Ta6Nb [#12] by hybrid DFT (HSE06) (remark: doubtful: it includes the strain energy of another functional's geometry) → formation energy -0.01 eV per atom
Ba4CuAu2 [C2/m] by hybrid DFT (HSE06) → formation energy -0.39 eV per atom
V2Pt3Zn [#123] by BLYP (remark: doubtful: it includes the strain energy of another functional's geometry) → formation energy -0.53 eV per atom
Ca2BiSbSe4F2 [Imma] by r2SCAN+D3(BJ) → formation energy -1.90 eV per atom
SrNiSnPb2 [#107] by DFT (PBEsol) → formation energy -0.33 eV per atom
In2Ga3As4Sb [#119] by PET-MAD-S 1.6+D3(BJ) (machine-learned potential) → formation energy -0.34 eV per atom
Pd4Si [#43] by r2SCAN-L (remark: doubtful: it includes the strain energy of another functional's geometry) → formation energy -0.35 eV per atom
SrAl [#166] by r2SCAN+rVV10 → formation energy -0.23 eV per atom